amorphous HfO$_2$ with 6.7 OH/nm², reaction O-H* + ZnEt2 → O-ZnEt* + C2H6 (ZnEt2 = diethylzinc) at a full inhibitor layer of aniline (bound by aniline + OH* → C6H6N* + H2O; 4.2 per nm²), less one molecule per cell,, supercell area 1.19 nm², p$_{gas}$ = 10 Pa by transition-state theory on ωB97M-V//r²SCAN+rVV10 (remark: not checked against measurements; one patch of a glass that a learned potential made; with estimated vibrations) → lg(r$_{net}$ / s⁻¹) per site, competing pathways excluded, T = 150 °C 1.4, lg(r$_{net}$ / s⁻¹) per site, competing pathways excluded, T = 250 °C 0.9, lg(r$_{net}$ / s⁻¹) per site, competing pathways excluded, T = 350 °C 0.5